First-principles data

Q: What does DFT-r2SCAN give for Sc6Ru4CuAu [I4/mmm]?
A: The a-axis length is 4.600 Å, the c is 19.28 Å, the density ρ is 7.609 g/cm^3, the mean nearest-neighbour distance is 2.764 Å, the minimum distance from Cu to its nearest neighbors is 2.881 Å and the longest Cu bond length in the first coordination shell is 3.253 Å.

Q: What does DFT (LDA) give for monoclinic aluminum selenide (Al₂Se₅) [C2/m, monoclinic] (at 3 GPa)?
A: The theoretical minimum direct band gap is 1.461 eV.